DFT results

Ge, substitutional Pt dopant, at the measured lattice, charge -1, spin 1/2, about Cs symmetry, nucleus: Ge with 1 Pt at 2.37 Å and 3 Ge at 2.40 to 2.49 Å, 2.37 Å from the atom with the most spin by r2SCAN on HSE06 geometries (remark: sensitive to the k-mesh; rough, as it's sensitive to the k-mesh; the isotropic part lacks core polarization) => isotropic ⁷³Ge hyperfine coupling a 7.87 MHz, axial ⁷³Ge hyperfine coupling b (A∥ = a + 2b) 0.48 MHz